Fe1 In1 Pd6 (P4/mmm), Zn dopant on an In site (ZnIn), site fraction 1/4 by MACE-MPA-0 (machine-learned potential) → energy of substitution 0.5 eV
CrRu3 (P-6m2), (11-20) surface, 8.0 Å film by OFR2 → workfunction 4.3 eV